- Cd2TeO5 in C2/c: r2SCAN meta-GGA energy above hull 13 meV/atom, cohesive energy 3.58 eV/atom, density 6.97 g/cm³, formation energy with spin-orbit coupling -1.244 eV/atom
- Bi2Cu2O2SeS in P4mm: r2SCAN shifted to the HSE06 gap + spin-orbit coupling refractive index at long wavelengths 3.50, electronic permittivity 12.3, refractive index at 589 nm 3.82, birefringence at long wavelengths 0.184, birefringence at 589 nm 0.180, onset of direct absorption at 1 per μm 1.04 eV
- ScRh2Ga in P4/mmm: r2SCAN meta-GGA volume 14.8 Å³/atom
- AuBe5-type ZrCu5: r2SCAN meta-GGA electrons per atom (filled shells, Zr 4d) 3.3, band centre from the Fermi level (filled shells, Zr 4d) -2.78 eV, electrons per atom (filled shells, Cu 3d) 9.7, band centre from the Fermi level (filled shells, Cu 3d) -3.31 eV
- TiNb6Rh in Cmmm: r2SCAN meta-GGA interband ε2 (0.5 eV) 116, interband ε2 (0.75 eV) 83, interband ε2 (1 eV) 67, interband ε2 (1.25 eV) 53, interband ε2 (1.5 eV) 37, interband ε2 (2 eV) 27
- CsK2CeI8 in P2/m: r2SCAN+rVV10 magnetisation 0.006 T, spin polarisation at Fermi level 88 %
- CaIrGe in P21/c: r2SCAN meta-GGA states at the Fermi level 0.31 per eV per atom
- MgCPH6Cl3 in P1: r2SCAN+rVV10 mean Bader basin volume (Mg) 5.5 Å³, mean Bader basin volume (C) 13.6 Å³, mean Bader basin volume (P) 8.4 Å³, mean Bader basin volume (H) 7.6 Å³, mean Bader basin volume (Cl) 32.4 Å³
- ZrPdZn4 in P6/mmm: r2SCAN meta-GGA unscreened plasma energy of free electrons 4.42 eV, least unscreened plasma energy over polarisations 4.23 eV, lowest plasmon 14.25 eV, sunlight absorbed by an opaque piece 42 %, daylight through a 10 nm film 32 %, width of hyperbolic range 0.00 eV
- Ta3AsS3 in P63/m: r2SCAN meta-GGA states at the Fermi level per eV per atom of its element (Ta 5d) 0.64, states at the Fermi level per eV per atom of its element (As 4s) 0.004, states at the Fermi level per eV per atom of its element (As 4p) 0.14, states at the Fermi level per eV per atom of its element (S 3p) 0.13
- C10H10OS in P-1: r2SCAN+rVV10 electron mass (at 6° from b) 2.1 m_e, electron mass (at 9° from c) 4.0 m_e, electron mass (at 11° from the normal to the bc plane) 8.1 m_e
- PaSe2BrCl in P-1: HSE06 hybrid DFT computed band gap 1.97 eV